DFT results

hybrid DFT (HSE06) run on rhombohedral TaV3O8 (R-3) finished: volume = 9 Å³/atom
HSE06+D3(BJ) run on CH2ClI (Pna21), +1% biaxial strain in the (001) plane, other dimensions held finished: calculated smallest direct gap = 4.730 eV, hole mass (harmonic mean over directions) = 2.656 m_e
HSE06+D3 run on rhombohedral ordered InTe0.5Se0.25S0.25 (R3m), +1.5% (0001) biaxial strain finished: lattice constant a = 4.204 Å, lattice constant c = 51.22 Å, density = 5.245 g/cm³, mean distance to the nearest neighbour = 2.723 Å, shortest distance from In to its first shell of neighbours = 2.603 Å, longest distance from In to its first shell of neighbours = 2.814 Å
SevenNet-0 (machine-learned potential) run on tetragonal Ta4FeCu3 (P4/mmm), constrained to the Zr4FeCu3 lattice (remark: doubtful: it relaxed to a cell whose proportions differ from the given one's by over 8%) finished: bulk modulus = 120 GPa
DFT-PBEsol run on monoclinic FeNi8Cu2 (C2/m) finished: volume = 11 Å³/atom
rVV10 run on triclinic C10H14O4Pt (P-1) (remark: doubtful) finished: hole mass (harmonic mean over directions) = 2.328 m_e
PET-OMat-S (machine-learned potential) run on SnGe7 (P-4m2) finished: bulk modulus = 51 GPa
MVS run on tetragonal FeIr2Zn (P4/mmm), (001) in-plane biaxial strain of +3%, no out-of-plane cell relaxation finished: net magnetic moment = 0.0 μB/atom